DFT results

| Compound | Space group | System | Method | Remark | Result |
|---|---|---|---|---|---|
| tetragonal Nb5Sb4 | #87 | - | r2SCAN+rVV10 | - | bulk elastic modulus 106 GPa |
| tetragonal Cu3AlSe4 | #121 | - | Boltzmann equation in r2SCAN | - | fractional contribution of intermode tunnelling to κ_ph at room temperature from the phonon Boltzmann equation in r2SCAN 1.20 %; mean relative spectral width of the phonon modes at room temperature from Boltzmann transport theory at the r²SCAN level 1.17 % |
| hexagonal Ti2CAs | #194 | - | r²SCAN | - | theoretical density 5.72 g/cm^3; E_hull (compound itself excluded from the hull) 14 meV/atom; energy of cohesion 5.97 eV atom⁻¹; total density of states (TDOS) at E_F 0.64 per eV per atom |
| triclinic CuWO4 | P-1 | - | Boltzmann equation in r2SCAN+U | without scattering by spins | r2SCAN+U Boltzmann-transport phonon thermal conductivity anisotropy factor (highest/lowest direction) at room temperature 3.20; lowest directional κ_L at room temperature (r2SCAN+U, phonon BTE) 2.92 W/(m K); average lattice thermal conductivity at room temperature from the Boltzmann transport equation with r2SCAN+U 6.44 W/(m K); κ_l,avg at room temperature and grain size d = 20 nm from r²SCAN+U 3.06 W/(m K) |
| orthorhombic Ca2CdSeS2 | #63 | - | r2SCAN+rVV10 | - | theoretical density 3.39 g/cm^3; E_hull (compound itself excluded from the hull) 174 meV/atom; energy of cohesion 4.16 eV atom⁻¹ |
| V2Se3 | C2/m | - | r2SCAN+rVV10 with the gap of HSE06, with independent particles | - | Im(ñ) of the film at 193 nm 1.63; film refractive index at 193 nm 1.31 |
| tetragonal Dy3MgMn4Si4 | #99 | - | r2SCAN+DMFT at 600 K with a fixed double counting, paramagnetic, with an assumed rate for phonons | - | DMFT resistivity at 600 K 232 μΩ-cm; DMFT Seebeck coefficient at 600 K 1.4 μV K⁻¹ |
| Bi6TiO8(PO4)2 | C2 | - | HSE06 | - | computed energy band gap 4.15 eV |
| rhombohedral CdTiO3 | - | - | HSE06 | - | lattice thermal conductivity κ_a at room temperature (Boltzmann transport, HSE06 hybrid functional) 5.91 W/(m K); bb component of the lattice thermal conductivity tensor at room temperature (BTE with HSE06 force constants) 5.91 W/(m K); c-axis κ_l at room temperature obtained by solving the BTE at the HSE06 level 4.94 W/(m K); phonon mean free path at which the normalized cumulative κ_L reaches 0.5 (BTE with HSE06, T = 300 K) 47.2 nm; mean lattice contribution to the thermal conductivity at room temperature with all elements monoisotopic (Boltzmann equation, HSE06) 5.63 W/(m K); four-phonon scattering fraction for heat-carrying phonons at room temperature (BTE, HSE06) 8.0 % |
| NaLiZnS2 | P3m1 | (10-11) surface | r2SCAN+rVV10 | - | specific surface energy 0.52 J/m² |
| YWB4 | Pbam | - | strained cells' stresses (r2SCAN) | - | longitudinal elastic constant c_l (input to AMSET) 503 GPa |
| cubic Rb2NaCrCl6 | #225 | - | HSE06 | - | optical birefringence at a wavelength of 193 nm based on the HSE06 electronic structure 0.029; n(193 nm, HSE06) 1.94 |